According to G0W0@ωB97X-D3(BJ)//ωB97X-D3(BJ), gaseous TiHF (name: fluorohydridotitanium) (remark: not checked against measurements) has a binding energy of occupied level 7, counted from the highest, with levels of like energy grouped of 34.8 eV.
According to TASK, V_Si near the SiO2/Si(001) interface, model 2 (2.7 Å into the Si from interface 1) (remark: one site in one model; one charge is only metastable; includes a wider rearrangement of the stack; its rebonding leaves an atom further out short of a bond; the same calculation in HSE06 missed its lab check) has a +2/+1 CTL with respect to the VBM of Si of -0.47 eV.
At the LC-ωPBE-D3(BJ)/SMD//B3LYP-D4 level, the aqueous reaction of H2SO5 with Ge(GeH3)(OH)2-GeH3 (a model cluster for germanium) that oxidizes the Ge–Ge bond (3 further explicit waters, etchant at 1 mol/L, its parts already together, multistep oxidation) (remark: this method missed its lab check; the change with temperature is unreliable; ωB97M-V's barriers for Ge and SiGe are far above those from measured etch rates) shows a common logarithm of the transition-state theory (TST) rate per bond per second with 1 molar pre-associated etchant at 80 °C of -7.0 and a common logarithm of the transition-state theory (TST) rate per bond per second with 1 molar pre-associated etchant at 130 °C of -5.7.
According to harmonic transition-state theory on rev-vdW-DF2, the reaction CH3C(C)NH2* → CH3C(C)NH* + H* on Pt(111) (remark: this method missed its lab check on barriers) has a log10 k_fwd (s⁻¹) at 200 °C of 3.6, a log10 k_fwd (s⁻¹) at 300 °C of 5.3, a log10 k_fwd (s⁻¹) at 400 °C of 6.5 and a 300 °C reverse rate constant per site at unit coverages, log10(k/s⁻¹) of 9.3.
At the GGA-PBEsol level, the band of the rock of SiH2 bonded to Cl and Ge (one mode per cell) at the reacting site after the step SiH3Cl(g) → SiH2Cl* + H* (at neighbouring atoms of two dimers in one row (bare Si and bare Ge)) on clean (2 × 1) Si(001) surface (2.4 nm² cell) (remark: the product may have lower forms) shows a harmonic frequency of 449 cm⁻¹.
At the DD-r2SCAN level, N on O's site next to N on O's site in monoclinic ZrO2 [P21/c] (in its lowest form at each charge) (remark: the spin is unsure; its two charges lie on unlike sites or axes; not checked against measurements) shows a (3+/2+) CTL above the VBM of 2.58 eV, a pressure coefficient of the (+3/+2) charge transition level with respect to the valence band edge of 7 meV/GPa and a pressure coefficient of the energy separation from the (+3/+2) level up to the CBM of -5 meV/GPa.
At the HSE06 level, the nickel interstitial in monoclinic hafnium dioxide (net spin 1 μB at charge +3 and 0 μB at charge +2) (remark: the host also self-traps holes; such energies were too low in their lab check) shows an E_opt (vertical), hole photoionization to the valence band from charge +3 of 1.48 eV.
At the PBEsol on r2SCAN+rVV10 geometries level, a Pca2_1 Hf0.5Zr0.5O2(111) ferroelectric capacitor with Pt(111) electrodes under short-circuit boundary conditions (6 cation planes thick, ordered alloy, fcc Pt strained to fit the film, abrupt single-domain model, polarization counted from cubic fluorite, with 1 O removed for each outermost cation at its top interface, polarized away from the top interface) (remark: not checked against measurements) shows an out-of-plane electric field E_z inside the film (negative if antiparallel to P) of 4.5 MV/cm.
At the ωB97M-V//ωB97X-D3(BJ) level, the gas-phase abstraction Ru(Me-amd)2(CO)2 + OH → Ru(CH3NC(CH2)NCH3)(Me-amd)(CO)2 + H2O (Me-amd: N,N'-dimethylacetamidinate) (remark: this method missed its lab check on transition metals' reaction enthalpies) shows a ΔH of reaction at 298 K of -88.4 kJ/mol, a ΔG of reaction at 100 °C and 1 bar of -90.5 kJ/mol, a ΔG of reaction at 200 °C and 1 bar of -91.6 kJ/mol, a ΔG of reaction at 300 °C and 1 bar of -92.9 kJ/mol and a ΔG of reaction at 400 °C and 1 bar of -94.3 kJ/mol.
At the rev-vdW-DF2 level, Ir(CH2CHCH2)3 on O/Ir(111) at an O precoverage of 5.0 atoms/nm² (1.61 nm² cell) (remark: this method missed its lab check on clean surfaces) shows an adsorption energy E_ads (negative = bound) of -1.39 eV and a shift in adsorption energy vs. the clean surface (positive if weaker) of -0.03 eV.
At the DD-PBE0 on HSE06 geometries level, platinum incorporated on the gallium sublattice in ZB gallium(III) arsenide (charge 0, spin 3/2, about Td symmetry, nucleus: Ga with 4 As at 2.45 Å, 6.94 Å from the atom with the most spin, mean of 12 alike) (remark: the ground state is unsure) shows a net spin within the atom's Voronoi cell of 0.000 electrons.
According to HSE06 on r2SCAN geometries, a Ga atom (bonded to 4 O; 3.22 Å from the defect) at an O vacancy (charge 0; the missing O was bonded to 4 Zn; nearest metals Zn at 1.6 Å, Zn at 1.7 Å, Zn at 1.9 Å, Zn at 2.4 Å and Zn at 3.1 Å) in amorphous Ga-Zn-O with Ga:Zn = 1:5 (remark: such values missed their lab check; a learned potential made the glass) has a nuclear quadrupole coupling constant C_Q of ⁷¹Ga of 11.7 MHz.
At the r2SCAN+rVV10 level, the reaction La* + PEt3(g) → La(PEt3)* at a top La atom (originally bonded to 8 Cl) on (10-10) LaCl3 surface (1.96 nm² cell) (remark: not checked against measurements) shows a reaction energy of the ligand's uptake of -1.34 eV.
According to r2SCAN+rVV10 on rescaled r2SCAN geometries, F trapped at a vacancy of Ta in Ta4N5 [I4/m] (F next to 2 Ta and 3 N, including the vacancy's formation, F taken from HF with release of H2, removed Ta referred to the pure element) (remark: not checked against measurements) has a solution energy E_sol excluding zero-point energy of 3.86 eV and a ΔE_sol (with r2SCAN ZPE correction) of 3.82 eV.
At the r²SCAN level, interstitial oxygen close to the interface between Al2SiO5 and GaN(0001) (4.6 Å into the amorphous Al2SiO5 from interface 2, the N face, (000-1), of GaN against Al2SiO5, bonded to 2 Al + 1 O at charge 0, bonded to 2 Al at charge -2) (remark: one site in one model; shallow levels aren't counted; includes a wider rearrangement of the stack; the defect moves or rebonds away from this site; its depth differs with its charge) shows an energetically favoured charge state with E_F at the top of the GaN valence band of 0.00 e and a stable charge q at the GaN conduction-band edge Fermi level position of -2 e.
At the HSE06 level, interstitial Au in alpha-Ga2O3 [R-3c] (remark: a lower state may be missing; spin-orbit coupling matters here, and is left out; less sure for a partly filled d or f shell; the host's gap may be too narrow; the guest may have taken a host atom's site; this method missed its lab check) shows a (4+/3+) CTL above the VBM of 1.42 eV and a (4+/3+) CTL below the CBM of 3.22 eV.
At the r²SCAN level, an In atom (bonded to 6 O; 2.84 Å from the defect) at interstitial H (charge -1; as a hydroxyl; nearest metals In at 2.5 Å, In at 2.7 Å, In at 2.8 Å, In at 2.8 Å and In at 3.1 Å) in amorphous In-Zn-O with In:Zn = 1:1 (remark: not checked against measurements; a learned potential made the glass; it may ionize in a larger cell; metals trap two of the electrons, and in HSE06 such forms are almost never as stable as charge +1; without the cell's charged background, about 0.2 eV higher per unit of positive charge; with the core hole its sign may differ) shows an initial-state chemical shift of the In 1s binding energy from its mean in the defect-free film of -0.02 eV and an In 1s binding energy shift without final-state effects, relative to the same atom in the absence of the defect of -0.15 eV.
At the HSE06 level, Y on Ge's site next to interstitial H in α-quartz GeO2 [P3121] (charge +1, spin 1/2, about C1 symmetry, nucleus: Ge with 4 O at 1.72 to 1.79 Å, 1.79 Å from the atom with the most spin) (remark: a lower, rearranged state exists; the isotropic part lacks core polarization) shows a smallest-magnitude principal value of the ⁷³Ge hyperfine tensor of 24.0 MHz, an intermediate-magnitude principal value of the ⁷³Ge hyperfine tensor of 24.5 MHz and a germanium-73 hyperfine interaction along the principal axis of strongest coupling of 25.6 MHz.
At the r2SCAN on HSE06 geometries level, sulfur incorporated on the oxygen sublattice paired with sulfur incorporated on the oxygen sublattice in low quartz (silicon dioxide) (charge +1, spin 1/2, about C2 symmetry, nucleus: O with 2 Si at 1.60 to 1.62 Å, 2.89 Å from the atom with the most spin, mean of 2 alike) (remark: in a test radical the isotropic part was over 25% off the all-electron value) shows a ¹⁷O isotropic hyperfine coupling constant of -11.0 MHz and an anisotropic part b of the ¹⁷O hyperfine interaction (A∥ = a_iso + 2b) of -4.27 MHz.
According to r2SCAN+rVV10, the band of the twist of NH2 bonded to two Mo (mixed with the wag of NH2 bonded to two Mo; the higher in wavenumber of 2 such; one mode per cell) at the reacting site after the step N2H4 → NH2* + NH2* (N2H4 dissociates at its N-N bond) on clean Mo(110) (1.1 nm² cell) (remark: such values missed their lab check in r2SCAN+rVV10; the product may have lower forms) has a harmonic frequency of 674 cm⁻¹ and a harmonic band position after H → D exchange of 495 cm⁻¹.
According to HSE06 ΔSCF on r2SCAN geometries, a Zn atom (neighbours O at 1.87, 1.94, 2.00 and 2.04 Å; nearest metal Ga at 3.04 Å) in amorphous Ga-Zn-O with Ga:Zn = 2:1 (defect-free, quenched sample 6) (remark: not checked against measurements; a learned potential made the glass) has a Zn 2p core-level binding energy shift relative to the Zn average in the defect-free film of -0.22 eV.
At the LAK on r2SCAN geometries level, an O atom (bonded to 3 Zn; 2.64 Å from the defect) at an O vacancy holding one H (charge -1; as H on metal; the missing O was bonded to 1 Ga and 3 Zn; nearest metals Zn at 1.3 Å, Ga at 1.7 Å, Zn at 2.0 Å, Zn at 2.1 Å and Zn at 3.2 Å) in amorphous Ga-Zn-O with Ga:Zn = 1:2 (remark: such values missed their lab check; a learned potential made the glass; it may ionize in a larger cell; metals trap two of the electrons, and in HSE06 such forms are almost never as stable as charge +1) shows a ¹⁷O quadrupole coupling constant (C_Q) of 4.60 MHz.
At the r²SCAN level, the recoil ejection of MgF from the surface of initially bare MgO(100), then modified (O replaced by 2 F: 8.5 per nm²) (kick along the outward normal to the group MgF as a whole with ligands that it shared with its neighbours, which has 3 Mg-F, 1 Mg-O and 1 F-Mg bonds to the surface and whose Mg is outermost, 1.41 nm² cell at 0 K) shows a mean Bader charge on the bonded F neighbors before the kick of -0.87 e, a mean Bader charge on the bonded Mg neighbors before the kick of 1.71 e and a mean Bader charge on the bonded O neighbors before the kick of -1.65 e.
At the CCSD(T)//ωB97X-D3(BJ) level, the gas-phase ion-pair formation e⁻ + ZnMe(tBu) → ZnMe⁻ + tBu⁺ + e⁻ (remark: not checked against measurements) shows a reaction threshold energy from thermochemistry at 0 K of 8.75 eV.